DFT results

| formula | space group | case | method | remark | result |
|---|---|---|---|---|---|
| (1 0 0)-oriented In₅PAs₄ surface | Imm2 | 4.3 Å thick film | WC | doubtful: it includes the strain energy of another functional's geometry | E_surf 0.49 J/m2 |
| BaMg₄Pd | Pmma | neutral Ba vacancy, 24-atom supercell, elemental reference states | r²SCAN+SOC | doubtful: it includes the strain energy of another functional's geometry | defect formation energy 2.14 eV |